Computed values

Fe3Cr7O16 [P1], transition: Curie by r2SCAN+U fit to orders → T<sub>C</sub>^MFA (total-energy mapping) 774 K, θ<sub>CW</sub> (fit to energies of magnetic configurations) -380 K